Compound  Functional  Remark  Result
hexagonal MoSe2(0001) with a cubic BaF2(111) overlayer  r2SCAN+rVV10  -  separation work 0.270 J m⁻²; shortest distance across the interface 3.02 angstrom; interface dipole potential -0.00356 eV
HfSi2/InAlP2(001)  r2SCAN with HSE06 band edges  this method failed a lab check: a barrier's change between two contacts on one III–V crystal; this method failed a lab check: a barrier's change between two nitrides or other such compounds on Si or Ge  n-type SBH 1.15 eV; p-type SBH 1.08 eV
cubic BaSnO3(100) with a fcc Al(100) overlayer, lattice match 2  r2SCAN+rVV10  -  shortest distance across the interface 1.80 angstrom; interface dipole potential 0.578 eV
cubic HfN(100) with a tetragonal WB(001) overlayer  r2SCAN+rVV10  -  separation work 3.59 J m⁻²; shortest distance across the interface 2.61 angstrom; ΔΦ (WB relative to HfN) 2.44 eV
chalcopyrite CuAlTe2(001) with a cubic KCl(100) overlayer, lattice match 3  r2SCAN+rVV10  -  separation work 0.145 J m⁻²; shortest distance across the interface 3.71 angstrom; interface dipole potential -0.102 eV
Ta on amorphous Al2O3  r2SCAN  a learned potential made the glass; this method failed a lab check: effective work function on HfO₂  effective work function of the metal on the dielectric 3.81 eV
β-Al0.75In0.25GaO3–β-Al0.75Ga1.25O3 heterointerface, pseudomorphic on β-Ga2O3(−201)  a dielectric-dependent hybrid+SOC  this method failed a lab check: barrier for holes  valence band offset Ev(β-Al0.75In0.25GaO3) − Ev(β-Al0.75Ga1.25O3) 0.159 eV
tetragonal Ba2OTe(001) with a cubic LiCl(100) overlayer  r2SCAN+rVV10  -  separation work 0.363 J m⁻²; shortest distance across the interface 2.87 angstrom; interface dipole potential 0.710 eV
cubic ZnS(100) with a tetragonal ZrS(001) overlayer  r2SCAN+rVV10  this method failed a lab check: work of separation  separation work 0.438 J m⁻²
F-43m AlAs(110) on P41212 SiO2(100)  r2SCAN+rVV10 with HSE06 band edges  -  valence band offset Ev(AlAs) − Ev(SiO2) 2.65 eV; conduction band offset Ec(AlAs) − Ec(SiO2) -2.92 eV
P-3m1 AgScSe2(10-12) on Cmcm CsCuO(110)  r2SCAN+rVV10 with HSE06 band edges  -  valence band offset Ev(AgScSe2) − Ev(CsCuO) -0.737 eV; conduction band offset Ec(AgScSe2) − Ec(CsCuO) -1.57 eV
Pt on Si(001)  r2SCAN  -  interfacial energy -4.23 J m⁻²